DFT results

DFT (r2SCAN) predicts that 193Ir Mössbauer spectroscopy of Sn₄IrNi₃La₂ in P4̄m2, No. 115 has a quadrupole splitting (Ir) of -1.53 mm/s, a field gradient Vzz (Ir) of -9.95 ×10²¹ V/m² and a field gradient's asymmetry (Ir) of 0.00.
r²SCAN+rVV10 gives PuNCl in R3̄m, No. 166 a mean Bader basin volume (Pu) of 17.2 Å³, a mean Bader basin volume (N) of 13.0 Å³ and a mean Bader basin volume (Cl) of 28.9 Å³.